First-principles data

the transition state in the aqueous cleavage of the Ga-O bond of Ga(OH)2(H2O)-OZn(OH)(H2O)2 (a cluster model of an oxide of In, Ga, Zn or Sn, such as IGZO or ITO) by OH⁻ (3 further explicit waters, etchant at 1 mol/L, hydrolysis; at this point: Ga-O breaks) was studied in B3LYP-D4/C-PCM, where its Ga–O distance to the leaving group equals 2.677 Å and its imag. freq. (abs. value) equals 102 cm^-1.

the second activated complex formed as H2SO4 splits the gallium–oxygen bond of Ga(OH)2(H2O)-OGa(OH)2(H2O) (a cluster mimicking Ga2O3) in aqueous solution (3 further explicit waters, etchant at 1 mol/L, its parts already together, a path on which the metal first binds the new group; at this point: Ga-O breaks) was studied in B3LYP-D4/C-PCM, where its Ga–O distance to the leaving group equals 2.992 Å and its imag. freq. (abs. value) equals 69 cm^-1.